Calculations on NbGeSb (I4/mmm, tetragonal) with r²SCAN yield a volume of 19.3 Å³ per atom.
Calculations on the (001) surface of La2ONBr (I-4m2, tetragonal) with r²SCAN yield a semilocal ionisation potential IP = E_vac − EV of 4.61 eV and a semilocal electron affinity χ = E_vac − EC of 2.59 eV.
Calculations on MgBeSi2As4 (I-4, tetragonal) with r²SCAN yield a density of 3.82 g/cm³, a ΔE vs. competing phases of 47 meV/atom and a cohesive energy (E_coh) of 3.60 eV atom⁻¹.
Calculations on the (011) surface of Co3GeAs2 (Pnma, orthorhombic) (slab: large) with r²SCAN yield an energy of hydrogen adsorption with the regularized-restored SCAN (r²SCAN) functional of -0.36 eV, an energy of sulfur adsorption with the regularized-restored SCAN (r²SCAN) functional of -1.18 eV and a hydrogen adsorption energy minus sulfur adsorption energy with the r2SCAN meta-GGA functional of 0.83 eV.
With PBEsol, we obtain for Ca2GeSiN4 (I-4, tetragonal) a shear modulus G of 66 GPa and an E-modulus of 169 GPa.
With LDA, we obtain for AcSnGe (Cmcm) a volume of 28.1 Å³ per atom.
With HSE06, we obtain for AuSnF9 (P-3, trigonal) a calculated Eg^dir of 3.55 eV and a calculated Eg^SOC of 3.43 eV.
With r²SCAN, we obtain for the (0001) surface of Ti3Pd2AuBN2 (P3m1, trigonal) an energy of fluorine adsorption with the regularized-restored SCAN (r²SCAN) functional of 0.86 eV.
Calculations on Li2TaNbO4 (P-6m2, hexagonal) with r²SCAN yield a ΔHf of -2.60 eV atom⁻¹.
Calculations on CaZn3Al2 (P6/mmm, hexagonal) with r²SCAN yield a bulk modulus B of 67 GPa.
With r²SCAN, we obtain for Mg2Sn3O8 (P4332, cubic) a net magnetization of 0.00 μ_B/atom.
Calculations on Ba4CuNiTi2O12 (Cm) with r²SCAN yield a shear modulus G of 67 GPa and an E-modulus of 171 GPa.